DFT results

At the DFT-r2SCAN level, the (0001) surface of Mg4In3 in P63/m (10.6 Å film) shows an electron work function of 3.76 eV.

At the DFT-PBEsol level, a (100)-oriented MnNi$_{5}$ surface in Cmmm (7.0 Å film) shows an electron work function of 4.80 eV.

At the DFT-PBEsol level, the (110) surface of Zr4ZnIn in C2/m (10.9 Å film) shows an electron work function of 4.01 eV.

According to r2SCAN+SOC, a (11$\bar{2}$0)-oriented Hf$_{2}$AlN MAX phase surface (7.9 Å film) has an electron work function of 3.29 eV.

At the DFT-r2SCAN level, a (110)-oriented Co$_{2}$PtCu$_{2}$ surface in Immm (8.4 Å film) shows an electron work function of 5.05 eV.

At the DFT-HSE06 level, a (10$\bar{1}$0)-oriented V$_{3}$W$_{3}$Ge$_{2}$ surface in R32 (9.8 Å film) shows an electron work function of 4.23 eV.

According to MS1, a (110)-oriented HfV$_{2}$WN$_{2}$ surface in P4mm (8.7 Å film) has an electron work function of 3.68 eV.

According to rVV10, a 2D slab of BaRh$_{2}$F$_{12}$ in P$\bar{1}$ (1 layer) has an electron work function of 8.74 eV.